According to r²SCAN+D4, Na5H4Cl in Immm has a theoretical bandgap energy of 4.49 eV.

At the PBEsol+DMFT level, CoGaMn₂ in #216 shows a largest long-lived d-shell local moment in the paramagnetic state of 3.250 Bohr magnetons and a highest instantaneous on-site magnetic moment of the d electrons of 3.481 Bohr magnetons.